Computed values

compound	space group	system	theory	remark	result
GeSi₂	I-4m2	-	HSE06 hybrid DFT	-	computed direct band gap 1.195 eV
AsCdPSi	I2₁2₁2₁	on the lattice of ZnSiAsP	SOGGA	-	computed direct band gap 1.202 eV
Cd₃S₃SeZn	R3m	-	HSE06 hybrid DFT	-	computed direct band gap 2.143 eV
O₂SSc₂	P-3m1	-	DSH	-	computed direct band gap 4.371 eV
Al₄InN₂P₃	R3m	-	HSE06 hybrid DFT	-	computed direct band gap 0.590 eV
SrThCl6	R-3	+2.25% shear strain between [11-20] and [0001]	HSE06 hybrid DFT	doubtful: the k-points may have missed a band edge, or a crossing of bands	computed direct band gap 6.682 eV
CN₆O	Pnma	-	rVV10	-	computed direct band gap 3.497 eV
I₃NaSn	Cmc2₁	-	HSE06 hybrid DFT	-	computed direct band gap 2.799 eV
RbNa2BN2	I4/mmm	on the lattice of KNa2BN2	DD-r2SCANH	-	computed direct band gap 5.279 eV
N₂SiZn	P3m1	-	DFT-LDA	-	computed direct band gap 0.953 eV
FNaPbTe	P4/nmm	at 6 GPa	HSE06 hybrid DFT	-	computed direct band gap 2.090 eV
In₂NP	P3m1	-	PBE0	-	computed direct band gap 0.446 eV
C₅Si₄Zr	P3m1	on the lattice of TiSi4C5	r2SCAN meta-GGA	-	computed direct band gap 1.309 eV
Al₂PSb	R3m	-	HISS+SOC	-	computed direct band gap 1.385 eV
BiBr₃	C2/m	-	evGW0@r2SCAN	-	computed direct band gap 4.208 eV
HfZrGe2O8	I-4m2	-3% biaxial strain in the (100) plane	ωB97X	-	computed direct band gap 11.93 eV
AgInS₄Sn	I-4	-	r2SCAN+SOC	-	computed direct band gap 1.598 eV
Mg2CuAlSe4	I-42m	+3% biaxial strain in the (100) plane, other dimensions held	HSE06 hybrid DFT	-	computed direct band gap 2.487 eV; energy relative to the unstrained structure 15.39 meV atom⁻¹; average of the two in-plane principal stresses (tension taken as positive) 3.197 GPa
Al₂MgTe₄	P-42m	on the lattice of MgGa2Te4	rSCAN	-	computed direct band gap 1.981 eV
GaO	Imm2	-0.5% uniaxial strain along [010]	GGA-PBEsol	-	computed direct band gap 1.467 eV
AsB₂Sb	R3m	+2.4% biaxial strain in the (0001) plane, other dimensions held	PBEsol+D3	-	computed direct band gap 1.126 eV
Mg₃O₅Zn₂	R-3m	at 2 GPa	LMBJ	-	computed direct band gap 5.079 eV
AsMg₂P₃Sn₂	C2	+2.25% biaxial strain in the (001) plane, other dimensions held	DFT-LDA	-	computed direct band gap 0.833 eV
FH₄K₅	R-3m	-	HSE06 hybrid DFT	-	computed direct band gap 4.752 eV